cubic Sr-La-Au-In compound SrLaAuIn (F$\bar{4}$3m)
functional: PET-MAD-S 1.6 (machine-learned potential)
E$_f$: -0.66 eV atom⁻¹

monoclinic MgCd$_2$ZnS$_3$O (Pm)
functional: MACE-MPA-0 (machine-learned potential)
E$_f$: -1.02 eV atom⁻¹

monoclinic barium tungsten oxide (Ba$_2$WO$_5$) (C2/c)
functional: SOGGA
remark: doubtful: it includes the strain energy of another functional's geometry
E$_f$: -2.67 eV atom⁻¹

Pt2Co5NiGe4 (Fmm2)
functional: DFT-PBEsol
E$_f$: -0.19 eV atom⁻¹

hexagonal zinc monoxide (P6$_3$mc)
functional: DFT-HSE06
remark: doubtful: it includes the strain energy of another functional's geometry
E$_f$: -1.53 eV atom⁻¹
measured: ZnO (zincite, P63mc): formation enthalpy = -348.3 kJ/mol (298 K)

monoclinic Hf$_2$SnS$_4$Se$_2$ (Cm)
functional: r²SCAN+D3(BJ)
E$_f$: -1.33 eV atom⁻¹

tetragonal Sc-Ru-Ga compound Sc$_3$Ru$_2$Ga (P4/mmm)
functional: optPBE-vdW
E$_f$: -0.66 eV atom⁻¹

tetragonal Mn-Au-Ni compound MnAuNi (I4mm)
functional: DFT-PBEsol
remark: not the ground state
E$_f$: 0.02 eV atom⁻¹